Computed values

B substituting for Si at the ZrSi2(010)/Si(001) interface, 1.69×10¹⁴ cm⁻²
functional: HSE
remark: the contact is strongly strained; the reference site may not be converged; a lone dopant may differ; an idealized interface; the same calculation in r2SCAN failed its lab check
interfacial segregation energy (Si bulk reference): -0.86 eV
impurity segregation energy (interface minus bulk ZrSi2): -0.79 eV
solute partitioning energy from silicon into ZrSi2: -0.07 eV

Pd-for-Ni substitution at the NiSi/Si interface, NiSi(001) ∥ Si(001), 1.12×10¹⁴ cm⁻²
functional: HSE
remark: the contact is strongly strained; an idealized interface; the same calculation in r2SCAN failed its lab check
impurity segregation energy (interface minus bulk NiSi): -0.37 eV

La-for-Co substitution at the CoSi2/Si interface, CoSi2(110) ∥ Si(110), 1.59×10¹⁴ cm⁻²
functional: HSE
remark: another sort of site lies lower; the contact is strongly strained; a lone dopant may differ; an idealized interface; the same calculation in r2SCAN failed its lab check
impurity segregation energy (interface minus bulk CoSi2): -2.58 eV

O_i at the NiSi2(001)/Si(001) interface, 1.69×10¹⁴ cm⁻²
functional: r²SCAN
remark: a lone dopant may differ; an idealized interface; this method failed its lab check
interfacial segregation energy (Si bulk reference): -0.23 eV
impurity segregation energy (interface minus bulk NiSi2): -1.67 eV
solute partitioning energy from silicon into NiSi2: 1.44 eV
change in n-type Schottky barrier height (doped − undoped): 0.03 eV

hydrogen interstitial at the TiSi(111)/Si(001) interface, 0.56×10¹⁴ cm⁻²
functional: r²SCAN
remark: an idealized interface; this method failed its lab check
interfacial segregation energy (Si bulk reference): -1.99 eV
impurity segregation energy (interface minus bulk TiSi): -0.52 eV
change in n-type Schottky barrier height (doped − undoped): -0.03 eV

type-B CoSi2(111)/Si(111) interface with As substituted for Si, 0.65×10¹⁴ cm⁻²
functional: r²SCAN
remark: the contact is strongly strained; an idealized interface; this method failed its lab check
interfacial segregation energy (Si bulk reference): -0.69 eV
impurity segregation energy (interface minus bulk CoSi2): -0.99 eV

B in place of Ge or Si at the interface of Si0.75Ge0.25 on Si(001), 1.69×10¹⁴ per cm²
functional: HSE
remark: the alloy is an ordered stand-in
interfacial segregation energy (Si bulk reference): -0.11 eV
impurity segregation energy (interface minus bulk Si0.75Ge0.25): 0.03 eV
solute partitioning energy from silicon into Si0.75Ge0.25: -0.13 eV

carbon occupying the silicon site at the interface of CaF2 grown on (111)-oriented silicon, 0.49×10¹⁴ cm⁻²
functional: r²SCAN
remark: an idealized interface; this method failed its lab check
interfacial segregation energy (Si bulk reference): -0.05 eV
electron potential energy step due to the dopant, CaF2 side minus Si side: -0.02 eV